First-principles data

compound, case, theory, remark, result
O substituting for N at the (10-11) twin boundary in WC-type TaN, one solute atom per 0.90 nm², RPBE, not checked against measurements, "Rice-Wang ΔW_sep per solute, most favorable free-surface site on either side of the fracture (< 0 embrittling) -1.35 eV"
V at the coincidence heterointerface of Cu(111) on Si-terminated 3C-SiC(111), "1 solute per 0.72 nm², 13:9 surface unit cell match, twist angle 13.9°, SiC strain -1.4% and -1.4%", DFT (PBEsol), "the same calculation in r2SCAN missed its lab check; an idealized interface, with no sites tried inside the SiC; the conductor would break within itself first; includes a transfer of charge that parted faces wouldn't have", "ΔW_sep per solute atom (Rice-Wang), solute on the SiC fracture surface, negative for embrittlement 0.19 eV"
Ti at the coincidence interface of Cu(111) with O-terminated α-Al2O3(0001), "one solute atom per 0.72 nm², matched at 13:4 surface cells, rotated by 13.9°, Al2O3 strained by -4.2% and -4.2%", DFT (PBEsol), "the same calculation in r2SCAN missed its lab check; an idealized interface, with no sites tried inside the Al2O3; a lower, rearranged form isn't counted; may depend strongly on the coverage; the fracture surfaces are metastable; the conductor would break within itself first; the bare oxygen-rich face may have a lower form", "change in Griffith work of interfacial separation per solute atom (Rice-Wang, negative if embrittling), solute on the copper fracture surface 4.69 eV"
Mn substituting for Si at the coincidence interface of tetragonal WSi2(110) with Ti-terminated TiN(111), "one solute atom per 0.71 nm², matched at 4:9 surface cells, rotated by 0.2°, TiN strained by 1.2% and 0.4%", RPBE, "the same calculation in r2SCAN missed its lab check; an idealized interface, with no sites tried inside the TiN; the conductor would break within itself first", "ΔW_sep per solute atom (Rice-Wang), solute on the WSi2 fracture surface, negative for embrittlement -1.03 eV"
Cu replacing Ni at the coincidence heterointerface of NiAl(110) and the Si-terminated (111) face of 3C-SiC, "1 solute per 1.16 nm², 10:14 surface unit cell match, twist angle 10.9°, SiC strain 1.4% and -0.6%", DFT (PBEsol), "the same calculation in r2SCAN missed its lab check; an idealized interface, with no sites tried inside the SiC; includes a transfer of charge that parted faces wouldn't have", "ΔW_sep per solute atom (Rice-Wang), solute on the SiC fracture surface, negative for embrittlement 0.75 eV"
interstitial F at the coincidence interface of tetragonal MoSi2(110) with N-terminated wurtzite AlN(000-1), "1 solute per 0.71 nm², 4:9 surface unit cell match, twist angle 0.1°, AlN strain -2.8% and -3.1%", DFT (PBEsol), "the same calculation in r2SCAN missed its lab check; an idealized interface, with no sites tried inside the AlN; a lower, rearranged form isn't counted; a lower, rearranged form on a fracture surface isn't counted; the conductor would break within itself first; the fracture surfaces are metastable", "ΔW_sep per solute atom (Rice-Wang), solute on the MoSi2 fracture surface, negative for embrittlement -1.08 eV"
Mo at the coincidence interface of Rh(111) with TiN(001), "one solute atom per 1.00 nm², matched at 16:11 surface cells, rotated by 4.3°, TiN strained by 2.4% and -0.8%", DFT (PBEsol), "the same calculation in r2SCAN missed its lab check; an idealized interface, with no sites tried inside the TiN", "ΔW_sep per solute atom (Rice-Wang), solute on the TiN fracture surface, negative for embrittlement 5.69 eV"
Ar impurity at the coincidence-matched Cu(111)/Ta(110) (bcc) heterointerface, "area per solute 0.78 nm², surface cell ratio 14:10, relative rotation 10.2°, residual Ta strain 3.1% / -2.7%", DFT (r2SCAN), "this method missed its lab check; an idealized interface, with no sites tried inside the Ta; the conductor would break within itself first", "change in Griffith work of interfacial separation per solute atom (Rice-Wang, negative if embrittling), solute on the copper fracture surface -5.50 eV; change in ideal work of separation per area, solute remaining on the Cu surface -1.14 J/m2"
Zr substitution for Ti at the (113) TB of C54 TiSi2, "A = 0.72 nm² per solute, unit cell set with c > b > a", DFT (PBEsol), not checked against measurements; the fracture surfaces are metastable, "Rice-Wang ΔW_sep per solute, most favorable free-surface site on either side of the fracture (< 0 embrittling) -0.31 eV"
Zr at the (11-23)[1-100] symmetric tilt grain boundary in hcp Ru, one solute atom per 0.83 nm², DFT (r2SCAN), only its sign was checked against measurements; the host has moments that may be an artifact, "Rice-Wang ΔW_sep per solute, most favorable free-surface site on either side of the fracture (< 0 embrittling) -0.24 eV; ΔW_sep (solute at its lowest-energy fracture-surface site) -0.05 J/m2"
Zn at the Σ5 (210)[001] symmetric tilt grain boundary in bcc W, one solute atom per 0.90 nm², RPBE, only its sign in r2SCAN was checked against measurements; the fracture surfaces are metastable, "Rice-Wang ΔW_sep per solute, most favorable free-surface site on either side of the fracture (< 0 embrittling) -1.39 eV"
P at the coincidence interface of Ir(111) with TiN(001), "one solute atom per 1.02 nm², matched at 16:11 surface cells, rotated by 4.3°, TiN strained by 3.6% and 0.3%", DFT (PBEsol), "the same calculation in r2SCAN missed its lab check; an idealized interface, with no sites tried inside the TiN", "change in Griffith work of interfacial separation per solute atom (Rice-Wang, negative if embrittling), solute on the iridium fracture surface -1.95 eV"
Mn at the coincidence interface of Ir(111) with Ti(0001), "one solute atom per 1.02 nm², matched at 16:13 surface cells, rotated by 13.9°, Ti strained by 2.7% and 2.7%", RPBE, "the same calculation in r2SCAN missed its lab check; an idealized interface, with no sites tried inside the Ti; the interface's composition is only metastable; a lower structure may exist; the conductor would break within itself first", "change in Griffith work of interfacial separation per solute atom (Rice-Wang, negative if embrittling), solute on the iridium fracture surface -0.01 eV"
Ge at the coincidence interface of Mo(110) with TiN(001), "one solute atom per 0.84 nm², matched at 12:10 surface cells, rotated by 26.2°, TiN strained by -1.9% and -4.1%", RPBE, "the same calculation in r2SCAN missed its lab check; an idealized interface, with no sites tried inside the TiN; the fracture surfaces are metastable", "ΔW_sep per solute atom (Rice-Wang), solute on the TiN fracture surface, negative for embrittlement 1.77 eV"
N at the coincidence interface of Rh(111) with N-terminated WC-type TaN(0001), "1 solute per 1.00 nm², 16:13 surface unit cell match, twist angle 13.9°, TaN strain 1.5% and 1.5%", RPBE, "the same calculation in r2SCAN missed its lab check; an idealized interface, with no sites tried inside the TaN; the fracture surfaces are metastable", "ΔW_sep per solute atom (Rice-Wang), solute on the TaN fracture surface, negative for embrittlement -0.17 eV"
Al substituting for Si at the coincidence interface of tetragonal MoSi2(110) with Ru(0001), "one solute atom per 1.24 nm², matched at 7:19 surface cells, rotated by 4.2°, Ru strained by 1.6% and 1.3%", DFT (r2SCAN), "this method missed its lab check; an idealized interface, with no sites tried inside the Ru; the conductor would break within itself first", "change in Griffith work of interfacial separation per solute atom (Rice-Wang, negative if embrittling), solute on the ruthenium fracture surface 0.52 eV; change in ideal work of separation per area, solute remaining on the Ru surface 0.07 J/m2"
interstitial B at the coincidence interface of Al3Sc(111) with N-terminated WC-type TaN(0001), "1 solute per 0.87 nm², 1:4 surface unit cell match, twist angle 0°, TaN strain -1.6% and -1.6%", DFT (PBEsol), "the same calculation in r2SCAN missed its lab check; an idealized interface, with no sites tried inside the TaN; the conductor would break within itself first; the fracture surfaces are metastable", "ΔW_sep per solute atom (Rice-Wang), solute on the Al3Sc fracture surface, negative for embrittlement -0.82 eV"
fcc Cu Σ3(111)[1-10] symmetrical tilt grain boundary with Y solute, area per solute atom of 0.66 nm², DFT (PBEsol), only its sign in r2SCAN was checked against measurements, "Rice-Wang ΔW_sep per solute, most favorable free-surface site on either side of the fracture (< 0 embrittling) -1.75 eV"
Ta_Si substitutional defect at the Σ5 (310)[001] symmetric tilt GB in CoSi2 (fluorite), area per solute atom of 0.89 nm², DFT (r2SCAN), not checked against measurements; the fracture surfaces are metastable; the host has moments that may be an artifact, "Rice-Wang ΔW_sep per solute, most favorable free-surface site on either side of the fracture (< 0 embrittling) -0.29 eV; ΔW_sep (solute at its lowest-energy fracture-surface site) -0.05 J/m2; E_seg^FS (substitutional in bulk CoSi2 → lowest-energy site on either fracture surface, negative = bound) -1.59 eV"
Ge at the coincidence interface of Mo(110) with bcc Ta(110), "one solute atom per 0.63 nm², matched at 9:8 surface cells, rotated by 19.5°, Ta strained by 1.1% and 1.1%", RPBE, "the same calculation in r2SCAN missed its lab check; an idealized interface, with no sites tried inside the Ta; an atom of the conductor has entered the other material", "change in Griffith work of interfacial separation per solute atom (Rice-Wang, negative if embrittling), solute on the molybdenum fracture surface -1.40 eV"
interfacial Ni in the Rh(111)/Si3N4(0001) coincidence interface (beta polymorph of Si3N4), "1 solute per 1.56 nm², 25:3 surface unit cell match, twist angle 30°, Si3N4 strain 2% and 2%", DFT (r2SCAN), "this method missed its lab check; an idealized interface, with no sites tried inside the Si3N4; the host has moments that may be an artifact; the fracture surfaces are metastable; includes a transfer of charge that parted faces wouldn't have", "ΔW_sep per solute atom (Rice-Wang), solute on the Si3N4 fracture surface, negative for embrittlement 0.52 eV; change in work of separation per unit area, solute on the Si3N4 fracture surface 0.05 J/m2"
bcc Mo Σ11 (332)[1-10] symmetric tilt grain boundary containing V, area per solute atom of 0.93 nm², DFT (PBEsol), only its sign in r2SCAN was checked against measurements, "Rice-Wang ΔW_sep per solute, most favorable free-surface site on either side of the fracture (< 0 embrittling) -0.17 eV"
As substitution for Si at the Si-terminated NiSi2(111) ∥ Ti-terminated TiN(111) CSL interface, "1 solute per 0.88 nm², 7:12 surface unit cell match, twist angle 10.9°, TiN strain -2.8% and -2.8%", DFT (r2SCAN), "this method missed its lab check; an idealized interface, with no sites tried inside the TiN; the conductor would break within itself first", "ΔW_sep per solute atom (Rice-Wang), solute on the TiN fracture surface, negative for embrittlement -1.60 eV; change in work of separation per unit area, solute on the TiN fracture surface -0.29 J/m2"
interstitial N at the coincidence interface of tetragonal MoSi2(110) with TiN(001), "1 solute per 1.06 nm², 6:12 surface unit cell match, twist angle 1.7°, TiN strain 2.7% and -3.8%", DFT (r2SCAN), "this method missed its lab check; an idealized interface, with no sites tried inside the TiN", "ΔW_sep per solute atom (Rice-Wang), solute on the TiN fracture surface, negative for embrittlement 1.97 eV; change in work of separation per unit area, solute on the TiN fracture surface 0.30 J/m2"